HSE06 hybrid DFT predicts that a neutral Tl monovacancy in Lu5Tl3 (P6_3/mcm) (32-atom cell, Tl-rich) (remark: doubtful: it includes the strain energy of another functional's geometry) has a formation enthalpy of 2.1 eV.
r²SCAN+D3(BJ) predicts that a nanosheet of HfS2 (R-3m) (2 layers) has a hole effective mass mh* harmonically averaged over directions of 0.270 m0.
HSE06 hybrid DFT predicts that Eu substituting for La in MgLa2TiO6 (P21/c) (1 in 8) has a calculated occupied-unoccupied gap of 2.912 eV, a total spin moment ms of the cell of 6 μ_B and a largest local magnetic moment (spin contribution) of 5.968 μ_B.
HSE06 hybrid DFT predicts that Fe5Ni7 (C2/m) has a density of electronic states g(E) within roughly 0.4 eV on either side of the Fermi level of 0.358 states/eV per atom.
MS-B86bl predicts that Pd substituting for Si in beta-Si3N4 (P63/m) (1 in 18) has a total spin moment ms of the cell of 1.999 μ_B and a largest local magnetic moment (spin contribution) of 0.790 μ_B.
SG4 predicts that Hg substituting for In (16-fold site) in In6Al7 (R-3m) (1 in 24) (remark: doubtful) has a density of electronic states g(E) within roughly 0.4 eV on either side of the Fermi level of 0.410 states/eV per atom.
HSEsol predicts that the (11-20) surface of TiCuAl (P-6m2) (4.2 Å film) (remark: doubtful: it includes the strain energy of another functional's geometry) has an E_surf of 2.0 J/m^2.
DFT (PBEsol) gives Sb substituting for Sn in ordered V3Sn0.5Ge0.5 (Pm-3) (1 in 4) a ΔE_sub of -0.6 eV.
DFT-LDA gives the (100) face of FeHf4 (I4/m) (3.8 Å film) a work function Φ of 3.5 eV.
rMS-RPBEl gives a neutral Al antisite on the Mn site (6-fold site) in Al2B2Mn3 (Cmmm) (35-atom cell, from the pure elements) (remark: doubtful: it includes the strain energy of another functional's geometry) a formation enthalpy of 2.3 eV.
DFT (PBEsol) gives a neutral As vacancy (site 8 of 8) in GaAl3As4 (R3m) (48-atom cell) (remark: doubtful: the moment doesn't fit the electron count, so bands are partly filled on this k-mesh) a total spin moment ms of the cell of 0.750 μ_B and a largest local magnetic moment (spin contribution) of 0.100 μ_B.
PET-OMat-S (machine-learned potential) predicts that Y substituting for La (next to 4 Fe and 10 Sn) in Fe2La3Sn7 (P2/m) (1 in 6) has a ΔE_sub of 0.6 eV.
PET-OMat-S (machine-learned potential) gives In substituting for Tl in LuS2Tl (R-3m) (1 in 7) a ΔE_sub of 0.3 eV.
DFT (PBEsol) predicts that Al3Ti5 (Fmmm) has a cell volume per atom of 16 Å3/atom.
r2SCAN meta-GGA predicts that As substituting for Si (6-fold site) in Pt2Si3 (P63/mmc) (1 in 24) has a ΔE_sub of 0.6 eV.
DFT (PBEsol) gives the (11-20) face of BaF6Os (R-3m) (3.8 Å film) a largest local magnetic moment (spin contribution) of 1.149 μ_B.